- 4H-carborundum, Cr_C, 4H structure, Cr relaxed from the quasi-cubic C site to an interstitial-like position next to the vacancy, defect charge +1, 3 unpaired spins: hybrid DFT (HSE06) (remark: from a small supercell, whose images affect the defect strongly) distance from Cr to C (the nearest C among the neighbors of Cr and of its starting site) 2.12 Å, stretching force constant between Cr and C (the nearest C among the neighbors of Cr and of its starting site) 6.9 eV/Å², distance from Cr to C (the 2nd to 3rd nearest C among the neighbors of Cr and of its starting site) 2.15 Å, stretching force constant between Cr and C (the 2nd to 3rd nearest C among the neighbors of Cr and of its starting site) 5.7 eV/Å², distance from Cr to Si (the 2 nearest Si among the neighbors of Cr and of its starting site) 2.18 Å, stretching force constant between Cr and Si (the 2 nearest Si among the neighbors of Cr and of its starting site) 14.5 eV/Å²
- a-SiO2 (4.1 OH/nm²), reaction [C2H2N3]* + Ru(EtCp)2 → EtCp* + [C2H2N3]Ru(EtCp) (Ru(EtCp)2 = bis(ethylcyclopentadienyl)ruthenium) at a full inhibitor layer of 1,2,4-triazole (bound by triazole + OH* → C2H2N3* + H2O; 3.4 per nm²), less one molecule per cell,, at a gas pressure of 10 Pa, in a 1.45 nm² simulation cell: transition-state theory on optB88-vdW//r2SCAN+rVV10 (remark: not checked against measurements; a higher saddle may lie on the way; from a constrained structure, not a true saddle; one patch of a glass that a learned potential made; the by-product is still bonded; the slab has a lower form; with estimated vibrations) log10 of the net rate per site in s⁻¹, ignoring competing reactions (150 °C) -32.9, log10 of the net rate per site in s⁻¹, ignoring competing reactions (250 °C) -27.3, log10 of the net rate per site in s⁻¹, ignoring competing reactions (350 °C) -23.4
- I transfer from adsorbed SiF3I to the Si/Ti-terminated C54-TiSi2(131) surface (unit cell with a < b < c) to give SiF3* and I*: harmonic transition-state theory on r2SCAN+rVV10//rev-vdW-DF2 (remark: the same calculation in rev-vdW-DF2 missed its lab check on barriers) log10 of the forward rate constant in s⁻¹ (200 °C) 10.6, log10 of the forward rate constant in s⁻¹ (300 °C) 11.0, log10 of the forward rate constant in s⁻¹ (400 °C) 11.3, log10 of the backward rate constant in s⁻¹ (300 °C, per site at unit coverages) -6.1, log10 of the reaction probability per collision from the gas (300 °C) 0.0
- β-Si3N4 (space group P63/m), Ga on Si's site, charge 0, spin 1/2, about Cs symmetry, nucleus: Si with 4 N at 1.72 to 1.77 Å, 1.77 Å from the atom with the most spin, mean of 2 alike: DD-PBE0 on HSE06 geometries (remark: the isotropic part lacks core polarization) isotropic ²⁹Si hyperfine coupling a 25.5 MHz, axial ²⁹Si hyperfine coupling b (A∥ = a + 2b) 0.20 MHz
- wurtzite-structure GaN with 4.17% of its cation sites occupied by Sb, fully relaxed, single Ga46Sb2N48 SQS, single domain: DFT (PBEsol) (remark: not checked against measurements) elastic constant C11 320 GPa, elastic constant C12 123 GPa, elastic constant C13 94 GPa, elastic constant C33 343 GPa, elastic constant C44 84 GPa
- reaction Hf(N(CH3)2)2(NH2)* → Hf(N(CH3)2)2(NH)* + H* on Hf/N-terminated HfN(100): optB88-vdW//rev-vdW-DF2 (remark: the same calculation in rev-vdW-DF2 missed its lab check; the program warned about an electronic state; the barrier may be too low, as DFT didn't follow the whole path) activation barrier from the adsorbed reactant 0.78 eV
- bare W(110), reaction Hf(NMe2)4 → C8H23HfN4* + H* (by C-H scission; Hf(NMe2)4 = tetrakis(dimethylamido)hafnium) at a full inhibitor layer of hexamethyldisilazane (bound by SiMe3(NHSiMe3) → Si2C6H18N* + ½ H2; 2.0 per nm²), 1.48 nm² cell: r2SCAN+rVV10 (remark: not checked against measurements; an unconfirmed saddle; the inhibitors move aside, over an unknown barrier) transition-state energy (relative to the separated reactants) 0.74 eV, activation barrier (from the adsorbed state) 1.41 eV, shift of the transition-state energy by the inhibitor (inhibited less uninhibited surface, each at its best site) 4.36 eV
- Al(C2H5)2Cl adsorbed on Al-terminated γ-TiAl(110): RPBE//rev-vdW-DF2 (remark: the same calculation in rev-vdW-DF2 missed its lab check; some starts fell apart, so it may be short-lived) adsorption energy (negative if bound) -0.45 eV, formation energy (against Al(s), CH4(g), HCl(g) and H2(g)) 1.69 eV
- am-InGaZnO4, Zn atom (bonded to 4 O; 3.88 Å from the defect) at interstitial H (charge -1; as a hydroxyl; nearest metals Zn at 2.4 Å, Zn at 2.5 Å, Ga at 2.5 Å, Ga at 2.5 Å and In at 2.8 Å): HSE06 on r2SCAN geometries (remark: such values missed their lab check; a learned potential made the glass; metals trap two of the electrons, and in HSE06 such forms are almost never as stable as charge +1) quadrupole coupling C_Q of ⁶⁷Zn 15.8 MHz
- pristine (0001) face of the α polymorph of Al2O3, ordered monolayer of the sulfonic acid C6H6O3S (R-SO3H → RSO3* + H*, R = phenyl, H* on a surface anion), grafting density 3.41 molecules/nm², 2 per simulation cell: BEEF-vdW on rev-vdW-DF2 geometries (remark: this kind of calculation missed its lab check; such changes were mostly too negative) change in work function on coating (the step in the vacuum level, with no band bending) -0.52 eV
- thermal ALD of Ir on Ir(111) from Ir(cod)Cp, then N2H4, doses: 10 Pa for 2 s then 100 Pa for 10 s, with 5 s purges, cod: 1,5-cyclooctadiene: a mean-field microkinetic model on optB88-vdW//rev-vdW-DF2 (worse than guessing on published processes) (remark: this model missed its lab check; the model has no sink for the precursor's carbon, so any that stays limits growth; no growth of Ir, with solid C favoured; that may be false, as this functional puts deposition too far uphill) net Ir growth per cycle (200 °C) 0.00 atoms/nm²
- reaction Al(N(CH3)2)3Cl* → Al(N(CH3)2)2Cl* + N(CH3)2* on Al-terminated θ-CuAl2(001): harmonic transition-state theory on rev-vdW-DF2 (remark: this method missed its lab check on barriers) log10 of the forward rate constant in s⁻¹ (200 °C) 7.1, log10 of the forward rate constant in s⁻¹ (300 °C) 8.1, log10 of the forward rate constant in s⁻¹ (400 °C) 8.8, log10 of the backward rate constant in s⁻¹ (300 °C, per site at unit coverages) 5.9
- Ti-doped polar orthorhombic ZrO2 (Pca2₁) with Ti on 12.5% of cation sites, σ = 0, one Zr28Ti4O64 SQS supercell, coherent polarization reversal with polar/spacer layer exchange: DFT-LDA (remark: not checked against measurements) energy of the reversed state relative to the start, with the dopants left in place 0.5 meV per formula unit, spontaneous polarization (half the charge switched along c) 57.2 μC/cm²
- gaseous BF(NH2)2, name: diaminofluoroborane: CCSD(T)//ωB97X-D3(BJ) (remark: not checked against measurements) adiabatic ionization energy 9.74 eV
- an adlayer of atomic O on Co(0001), 0.85 nm² cell: harmonic free energies on optB88-vdW//rev-vdW-DF2 (remark: not checked against measurements; rough, and ignores reactions) equilibrium coverage (200 °C, under 10 Pa of O2) 16.5 per nm², equilibrium coverage (300 °C, under 10 Pa of O2) 15.3 per nm², equilibrium coverage (400 °C, under 10 Pa of O2) 14.1 per nm²
- ZnO (zinc monoxide), Vac_O-Vac_O, spin magnetic moments of 1 and 0 μB in charge states +3 and +2, respectively: HISS (remark: one charge is never the lowest (negative U); the pair isn't bound at some charges; such values missed their lab check) relaxation energy (charge +3, from the geometry of charge +2) 1.22 eV, Huang Rhys factor (charge +3, from the geometry of charge +2) 77, effective phonon energy (charge +3, along the +3/+2 configuration coordinate) 14 meV, relaxation energy (charge +2, from the geometry of charge +3) 1.19 eV, Huang Rhys factor (charge +2, from the geometry of charge +3) 55, effective phonon energy (charge +2, along the +3/+2 configuration coordinate) 19 meV
- a Si dangling bond (backed by three N) near the interface of Si3N4 on the polar faces of GaN, 1.0 Å into the amorphous Si3N4 from interface 2, the N face, (000-1), of GaN against Si3N4, total charge 0, reaction: Si-H → bare Si + H on a nearby anion: r2SCAN + transition-state theory with a kT/h prefactor (remark: one path at one site in one model; the bonds that change differ from those named; not checked against measurements) log10 of the zero-point-corrected forward rate per second (at 125 °C) -9.4, log10 of the zero-point-corrected forward rate per second (at 400 °C) -0.1, log10 of the zero-point-corrected reverse rate per second (at 125 °C) 8.0, log10 of the zero-point-corrected reverse rate per second (at 400 °C) 10.2
- gas-phase reaction SbH3 + H2O → SbH2(OH) + H2: PBE0-D3(BJ) (remark: not checked against measurements; the barrier from the reactants' complex may be much higher) activation enthalpy at 298 K (one step, from separated reactants) 160.1 kJ/mol, activation entropy at 298 K and 1 bar (one step, from separated reactants) -132 J/(mol K)
- zinc blende AlN with Li on 4.17% of the cation sites and V on 4.17% of the cation sites, stress-free, one quasi-random Al44Li2V2N48 cell: DFT (PBEsol) (remark: not checked against measurements; a structure has almost no gap, so the k-mesh may be too coarse) energy relative to the wurtzite phase 72.9 meV per formula unit
- CuAl2-type Zr2Ni, cell and coordinates from the r²SCAN meta-GGA: HSE06 + Boltzmann transport with a constant mean free path (remark: the same calculation in r2SCAN missed its lab check; the mean Hall coefficient's sign depends on the scattering that is assumed) ordinary weak-field Hall coefficient at 295 K (negative if electron-like) (field along a) 2.62 ×10⁻¹⁰ m³/C, ordinary weak-field Hall coefficient at 295 K (negative if electron-like) (field along c) -1.62 ×10⁻¹⁰ m³/C, ordinary weak-field Hall coefficient at 295 K (negative if electron-like) (averaged over directions) 1.20 ×10⁻¹⁰ m³/C
- non-crystalline In–Ga–Zn oxide with [In]:[Ga]:[Zn] = 4:1:1, H atom (neighbours Ga at 1.69 Å (which has 4 O), Ga at 1.93 Å (4 O), In at 2.42 Å (5 O); nearest O at 2.60 and 2.64 Å) at an O vacancy holding one H (charge +1; as H on metal; the missing O was bonded to 2 In and 2 Ga; nearest metals Ga at 1.8 Å, Ga at 2.0 Å, In at 2.3 Å, In at 2.4 Å and Ga at 3.4 Å): LAK on r2SCAN geometries (remark: such values missed their lab check, which had only other elements; a learned potential made the glass) quadrupole coupling C_Q of ²H 0.056 MHz, field-gradient asymmetry η 0.22
- the gas-phase ligand exchange TiI4 + BCl3 → TiClI3 + BCl2I: ωB97M-V//ωB97X-D3(BJ) (remark: not checked against measurements) transition-state enthalpy at 298 K (relative to the separated reactants, singlet path, step 2 of 2) 53.3 kJ/mol
- rutile tin(IV) oxide (space group P42/mnm, #136), Vac_Sn, lowest-energy configuration for each charge state: DD-r2SCAN (remark: the same atoms are lower as another defect; a doubtful state; the spin is unsure; not checked against measurements) lowest principal value of the elastic dipole (positive if it expands the crystal) (charge 0) -6.5 eV, middle principal value of the elastic dipole (positive if it expands the crystal) (charge 0) 5.4 eV, highest principal value of the elastic dipole (positive if it expands the crystal) (charge 0) 19.9 eV
- gas-phase dissociative electron attachment e⁻ + Si(iBu)Cl2 → Si(iBu)Cl + Cl⁻: ωB97M-V//ωB97X-D3(BJ) (remark: not checked against measurements) thermochemical threshold energy at 0 K -0.29 eV